{"compound": "tetragonal Cu3PS4", "space_group": "I-42m, No. 121", "method": "DD-r²SCANH with spin-orbit coupling", "excess of the least direct gap over the band gap by DD-r2SCANH [eV]": 0.16}
{"compound": "orthorhombic LiAlSi2C3", "space_group": "Cmc21, No. 36", "method": "DD-r²SCANH", "excess of the least direct gap over the band gap by DD-r2SCANH [eV]": 0.00}
{"compound": "RaHgTe2", "space_group": "I4/mcm", "method": "DD-r²SCANH with spin-orbit coupling", "excess of the least direct gap over the band gap by DD-r2SCANH [eV]": 0.17}
{"compound": "trigonal LiCuMgSe2", "space_group": "P3m1, No. 156", "method": "DD-r²SCANH with spin-orbit coupling", "excess of the least direct gap over the band gap by DD-r2SCANH [eV]": 0.00}
{"compound": "Sr2Mg2ON2", "space_group": "R-3m", "method": "DD-r²SCANH with spin-orbit coupling", "excess of the least direct gap over the band gap by DD-r2SCANH [eV]": 0.20}
{"compound": "LiAgSiS3", "space_group": "C2221", "method": "DD-r²SCANH with spin-orbit coupling", "excess of the least direct gap over the band gap by DD-r2SCANH [eV]": 0.00}
{"compound": "CaGeN2", "space_group": "I-42d", "method": "DD-r²SCANH with spin-orbit coupling", "excess of the least direct gap over the band gap by DD-r2SCANH [eV]": 0.00}
{"compound": "rhombohedral TlGaF6", "space_group": "R-3, No. 148", "method": "DD-r²SCANH with spin-orbit coupling", "excess of the least direct gap over the band gap by DD-r2SCANH [eV]": 0.01}
{"compound": "tetragonal Cd2InGaGe2N6", "space_group": "I-42d, No. 122", "method": "DD-r²SCANH with spin-orbit coupling", "excess of the least direct gap over the band gap by DD-r2SCANH [eV]": 0.00}
{"compound": "BiMgZnVO6", "space_group": "P21/m", "method": "DD-r²SCANH with spin-orbit coupling", "excess of the least direct gap over the band gap by DD-r2SCANH [eV]": 0.12}
{"compound": "orthorhombic MgAlTaWN4", "space_group": "Pmn21, No. 31", "method": "DD-r²SCANH with spin-orbit coupling", "excess of the least direct gap over the band gap by DD-r2SCANH [eV]": 0.57}
{"compound": "triclinic KHg4Ga5Se6S6", "space_group": "P1, No. 1", "method": "DD-r²SCANH with spin-orbit coupling", "excess of the least direct gap over the band gap by DD-r2SCANH [eV]": 0.00}
{"compound": "Mg2ZnBeTe4", "space_group": "Pc", "method": "DD-r²SCANH with spin-orbit coupling", "excess of the least direct gap over the band gap by DD-r2SCANH [eV]": 0.10}
{"compound": "orthorhombic InAsO4", "space_group": "Cmcm, No. 63", "method": "DD-r²SCANH with spin-orbit coupling", "excess of the least direct gap over the band gap by DD-r2SCANH [eV]": 0.16}
{"compound": "rhombohedral ordered In0.5Ga0.5F3", "space_group": "R-3, No. 148", "method": "DD-r²SCANH with spin-orbit coupling", "excess of the least direct gap over the band gap by DD-r2SCANH [eV]": 0.07}
{"compound": "monoclinic HfSi5N8", "space_group": "C2/m, No. 12", "method": "DD-r²SCANH with spin-orbit coupling", "excess of the least direct gap over the band gap by DD-r2SCANH [eV]": 0.21}